With r²SCAN, we obtain for a-Al2O3 with a CoPt overlayer (remark: a learned potential made the glass) a vacuum work function of the separated metal slab of 4.787 eV and a W_sep (unrelaxed) of 1.438 J/m².